Simulation summary

compound & space group & functional & result \\
\hline
LaCu2As2 & P4/nmm & r²SCAN & plasma frequency 4.16 eV; rms Fermi velocity 8.09 ×10⁵ m/s; resistivity times mean free path 26.3 ×10⁻¹⁶ Ω m²; lowest plasma frequency 1.07 eV; highest plasma frequency 5.04 eV; resistivity times mean free path along best axis 18.4 ×10⁻¹⁶ Ω m² \\
BaSrMnS3 & Pnma & r²SCAN+rVV10 & quadrupole coupling size (Sr) 16.7 MHz; highest NQR line (Sr) 2.75 MHz; field gradient Vzz (Mn) -0.81 ×10²¹ V/m²; field gradient's asymmetry (Mn) 0.50; quadrupole coupling size (Mn) 6.48 MHz; highest NQR line (Mn) 1.86 MHz \\